Formula, Space group, Theory, Electron band mass [mₑ]
La₃ScH₄I₈, Imm2, rVV10, 1.00
PbGe₃STe₂Se, Cm, PBEsol, 0.22